Calculated properties

- VSn2TaSe8 in P2/m: r²SCAN+D3(BJ) density of states within about 0.4 eV of the Fermi level 0.405 states/eV per atom, spin polarisation near the Fermi level 37.80 %, largest spin moment on one atom 1.507 μB
- Y2PtSi in Amm2, #38: PBEsol density of states within about 0.2 eV of the Fermi level 0.665 states/eV per atom, mean Fermi velocity 3.026 10⁵ m/s, shear modulus (Hill average) 41.76 GPa, Young's modulus (Hill average) 109.9 GPa, Poisson's ratio (Hill average) 0.316, longitudinal speed of sound in a polycrystal 4.491 km/s